DFT results

Crystal, Symmetry, System, Theory, Result
ordered AlSb0.25As0.75, P-43m, -, r²SCAN+rVV10, D_calc 3.89 g cm⁻³; energy relative to the most stable decomposition products 30 meV per atom; atomization energy per atom 3.85 eV per atom
LaZnGe, P63/mmc, -, DFT (r2SCAN), D_calc 6.63 g cm⁻³; energy relative to the most stable decomposition products -68 meV per atom; atomization energy per atom 3.90 eV per atom; DOS at EF 0.37 per eV per atom
TiNiIr2, P4/mmm, -, DFT (r2SCAN), D_calc 15.24 g cm⁻³; energy relative to the most stable decomposition products 3 meV per atom; atomization energy per atom 6.56 eV per atom; DOS at EF 0.53 per eV per atom
Hg7Cd8PtTe8S8, P1, no spin, r²SCAN+rVV10, D_calc 6.74 g cm⁻³; atomization energy per atom 2.45 eV per atom; DOS at EF 0.116 per eV per atom
Cd3SiO5, P4/nmm, -, r²SCAN+rVV10, D_calc 6.42 g cm⁻³; energy relative to the most stable decomposition products 4 meV per atom; atomization energy per atom 4.50 eV per atom
HfZr4N5, R-3m, -, DFT (r2SCAN), D_calc 8.39 g cm⁻³; energy relative to the most stable decomposition products 138 meV per atom; atomization energy per atom 7.13 eV per atom; DOS at EF 0.23 per eV per atom
Mg7MnTa16O48, Fmmm, -, hybrid DFT (HSE06), D_calc 7.84 g cm⁻³; energy relative to the most stable decomposition products 4 meV per atom
Ti2VO4, P4322, -, r²SCAN+U, D_calc 4.42 g cm⁻³; energy relative to the most stable decomposition products 55 meV per atom
ordered Ga0.75Al0.25P, I-42m, -, r²SCAN+rVV10, D_calc 3.70 g cm⁻³; energy relative to the most stable decomposition products 3 meV per atom; atomization energy per atom 3.94 eV per atom
MnNi3Ge2, P63/mmc, -, DFT (r2SCAN), D_calc 8.41 g cm⁻³; energy relative to the most stable decomposition products 30 meV per atom; atomization energy per atom 4.42 eV per atom; DOS at EF 0.56 per eV per atom
La4TeS3, R-3m, -, DFT (LDA), D_calc 6.27 g cm⁻³; energy relative to the most stable decomposition products 9 meV per atom; DOS at EF 0.47 per eV per atom
TiGe53, F-43m, -, DFT (r2SCAN), D_calc 5.22 g cm⁻³; energy relative to the most stable decomposition products 52 meV per atom; atomization energy per atom 3.87 eV per atom